{"compound": "NH2NH adsorbed on Mo(321) with a precoverage of 1.2 C6H6 nm⁻²", "system": "1.67 nm² of surface per periodic cell", "method": "optB88-vdW//rev-vdW-DF2", "remark": "the same calculation in rev-vdW-DF2 missed its lab check on clean surfaces", "E_f (vs. NH3(g), H2(g)) [eV]": -0.24}